DFT results

Sr4Bi2O (space group I4/mmm, No. 139) was studied in GGA-PBEsol, where its formation energy per atom equals -1.54 eV per atom.

Within HSE, CaCu4In (space group F-43m, No. 216) is found to have a formation energy per atom of -0.20 eV per atom.

NiAg7 (space group Fm-3m, No. 225) was studied in r²SCAN, where its formation energy per atom equals 0.12 eV per atom.

Within optB88-vdW, Ca3SbIBr2 (space group P4/mmm, No. 123) is found to have a formation energy per atom of -1.89 eV per atom.

Ga5Al3N7Sb (space group P3m1, No. 156) was studied in MACE-MPA-0 (machine-learned potential), where its formation energy per atom equals -0.64 eV per atom.

Mg3ZnZr4Bi4 (space group I4mm, No. 107) was studied in GGA-PBEsol, where its formation energy per atom equals -0.38 eV per atom.

Rb2K2Ag2AsP (space group Pm) was studied in GGA-PBEsol, where its formation energy per atom equals -0.34 eV per atom.

Within vdW-DF3-opt1, BeCdSSe (space group Pmm2, No. 25) is found to have a formation energy per atom of -0.77 eV per atom.

Within vdW-DF-cx, BiSb3P4O4 (space group P1) (remark: doubtful: it includes the strain energy of another functional's geometry) is found to have a formation energy per atom of -0.80 eV per atom.

Ti2NbAl2 (space group Amm2, No. 38) was studied in PET-OMAD-S (machine-learned potential), where its formation energy per atom equals -0.21 eV per atom.

InAsS3Se (space group P1, No. 1) was studied in GGA-PBEsol, where its formation energy per atom equals -0.19 eV per atom.

OsGaCl6 (space group R-3m, No. 166) was studied in PET-OMat-S (machine-learned potential) (remark: not the ground state), where its formation energy per atom equals -0.85 eV per atom.

PbSbNO2 (space group Ima2) was studied in LDA (remark: doubtful: it includes the strain energy of another functional's geometry), where its formation energy per atom equals -0.82 eV per atom.

CsCuO (space group Cmcm, No. 63) was studied in MACE-MPA-0 (machine-learned potential), where its formation energy per atom equals -1.06 eV per atom.

Co2AgAl (space group P3m1, No. 156) was studied in AM05 (remark: doubtful: it includes the strain energy of another functional's geometry), where its formation energy per atom equals 0.10 eV per atom.

Ca4As2HI (space group R-3m, No. 166) was studied in LDA (remark: doubtful: it includes the strain energy of another functional's geometry), where its formation energy per atom equals -1.24 eV per atom.